Computed values

Formula	Symmetry	Method	Result
PdPtAgSb	F-43m	r2SCAN meta-GGA	dip position in the reflection spectrum 640 nm; dip reflectance 33 %
AgSnIrS3	Cmcm	r2SCAN meta-GGA	density of electronic states at ε_F 0.058 per eV per atom
C10H4F2O2S	Pnma	r²SCAN+SOC	valence-band spin-splitting energy 0.00 meV; spin-splitting parameter α of the valence band 0.00 eV Å; energy separation of the spin-split conduction bands 0.00 meV; spin-splitting coefficient α for conduction electrons 0.00 eV Å
SrLa2In6	P6/mmm	r2SCAN meta-GGA	400–700 nm absorption cross section per volume of a sphere in water in the small-particle limit 18 μm²/μm³; 700–1350 nm absorption cross section per volume of a sphere in water in the small-particle limit 4.8 μm²/μm³